First-principles data

When ZnLuTlS$_3$ [Cmcm] is calculated with DFT-r2SCAN, the atomic volume is 24 Å^3/atom.